Calculated properties

1. Am1 K4 Nb5 O15 (C2/m): r²SCAN magnetisation 0.24 T, spin polarisation at Fermi level 14 %
2. Ba2 F2 O2 (P21/c): r²SCAN electrons per atom (filled shells, Ba 5p) 5.9, band centre from the valence band top (filled shells, Ba 5p) -11.50 eV, electrons per atom (filled shells, O 2p) 4.7, band centre from the valence band top (filled shells, O 2p) -2.84 eV, electrons per atom (filled shells, F 2p) 5.8, band centre from the valence band top (filled shells, F 2p) -4.09 eV
3. alpha-Li3CrF6: r2SCAN+U shifted to the HSE06 gap onset of direct absorption at 1 per μm 6.27 eV, theoretical onset above band gap 0.22 eV, onset of direct absorption at 10 per μm 8.48 eV, direct absorption at 589 nm 0.00 per μm, efficiency of an ideal solar cell 0.5 μm thick by direct absorption 0.0 %
4. Ba2 Te5 Zn1 Zr1 (Cmc21): r2SCAN+rVV10 hole mass (along a) 0.78 m_e, hole mass (along c) 0.89 m_e, hole mass (along b) 0.91 m_e
5. C13H16O2 (P-1): r2SCAN+rVV10 shifted to the HSE06 gap refractive index at 589 nm (at 47° from a) 1.60, refractive index at 589 nm (at 41° from b) 1.74, refractive index at 589 nm (at 18° from c) 1.80
6. Cr1 Sb1 Te1 (P213): r²SCAN mean electron effective mass 1.30 m_e
7. Li2CaNiH8 (P-3m1): r²SCAN nearest neighbours (Ni–H) 1.48 Å, nearest neighbours (Li–H) 1.82 Å, nearest neighbours (Ca–H) 2.53 Å
8. Ta3Nb (P4/mmm): r²SCAN states at the Fermi level per eV per atom of its element (Ta 5d) 1.12, states at the Fermi level per eV per atom of its element (Nb 4d) 1.09
9. O8 U1 V2 (Pnma): r2SCAN shifted to the HSE06 gap onset of direct absorption at 1 per μm 3.96 eV, theoretical onset above band gap 0.04 eV, onset of direct absorption at 10 per μm 4.29 eV, direct absorption at 589 nm 0.00 per μm, efficiency of an ideal solar cell 0.5 μm thick by direct absorption 0.0 %
10. Ag2 Eu1 F8 Na1 (I422): r2SCAN shifted to the HSE06 gap refractive index at long wavelengths 1.64, electronic permittivity 2.70, refractive index at 589 nm 1.68, birefringence at long wavelengths 0.084, birefringence at 589 nm 0.101, Abbe number 17
11. Fe1 Ge2 Rh4 (R-3m): r²SCAN shear modulus 83.6 GPa, Young's modulus 221 GPa, Poisson ratio 0.32, density 10.1 g/cm³, hydrostatic bulk modulus 204 GPa, universal anisotropy index 0.04
12. Cs3CeAc3Te8 (R-3m): r2SCAN+rVV10 energy above hull 73 meV/atom, cohesive energy 4.21 eV/atom, density 5.24 g/cm³, formation energy with spin-orbit coupling -1.660 eV/atom
13. Y4AsSe3 (Pm-3m): r²SCAN shear modulus 46.4 GPa, Young's modulus 118 GPa, Poisson ratio 0.27, density 5.76 g/cm³, hydrostatic bulk modulus 84.7 GPa, universal anisotropy index 1.8
14. SrBi2Ta2O9 (Cmc21): r2SCAN+rVV10 mean Bader basin volume (Sr) 14.8 Å³, mean Bader basin volume (Bi) 25.2 Å³, mean Bader basin volume (Ta) 9.0 Å³, mean Bader basin volume (O) 15.6 Å³
15. Ac1 Cl1 Ge1 Mg1 (R-3m): HSE06 theoretical least direct gap 1.66 eV, theoretical band gap with spin-orbit coupling 1.40 eV, theoretical least direct gap with spin-orbit coupling 1.67 eV
16. Zn6Ga12Sn (R-3m): r²SCAN plasma frequency 6.06 eV, rms Fermi velocity 8.46 ×10⁵ m/s, resistivity times mean free path 12.1 ×10⁻¹⁶ Ω m², lowest plasma frequency 6.05 eV, highest plasma frequency 6.08 eV, resistivity times mean free path along best axis 11.6 ×10⁻¹⁶ Ω m²